Simulation summary

compound; case; functional; Ta-F distance (bond that the reaction breaks) [Å]; Ta-F Mayer bond order (bond that the reaction breaks); Ta-Si distance (bond that the reaction forms) [Å]; Ta-Si Mayer bond order (bond that the reaction forms); Si-F distance (bond that the reaction forms) [Å]; Si-F Mayer bond order (bond that the reaction forms)
the reactant complex of the gas-phase insertion TaF5 + SiHCl → Ta(SiHClF)F4; singlet; ωB97X-D3(BJ); 2.09; 0.45; 3.30; 0.02; 1.84; 0.56